DFT results

Within HSE06 ΔSCF on r2SCAN+rVV10 geometries, an N atom (in C8H24N4Ta; bonded to 2 C and Ta; N-C 1.44 to 1.45 Å, N-Ta 2.04 Å; one of 2 alike) of reacted Ta(NMe2)5 (split into C8H24FN4Ta (with F from the slab, with no bond to the surface) and C2H6N (on Si)) on Si(100)-(2×1), with one F on each dimer atom (coverage 0.85 per nm²) (remark: not checked against measurements; other products may be lower) is found to have a shift of the N 1s binding energy relative to N bonded to 2 C and Ta in gaseous Ta(NMe2)5, mean over 5 alike atoms of 0.23 eV.

Within harmonic transition-state theory on rev-vdW-DF2, the reaction SiH4* → SiH3* + H* on Si-terminated TaSi2(10-12) precovered with 6.5 I per nm² (1.53 nm² cell) (remark: this method missed its lab check on clean surfaces' barriers; the surface itself rearranges; an adsorbed state may be short-lived; the barrier may be far too high, as the path may not begin at the reactant's lowest pose; the layer rearranges into a higher form than its reference, and a lower one may exist; the search may have missed a lower arrangement of the layer; getting through the layer probably has a higher barrier) is found to have a log10 of the rate constant of the forward reaction in s⁻¹ at 200 °C of -0.5, a log10 of the rate constant of the forward reaction in s⁻¹ at 300 °C of 1.3 and a log10 of the rate constant of the forward reaction in s⁻¹ at 400 °C of 2.6.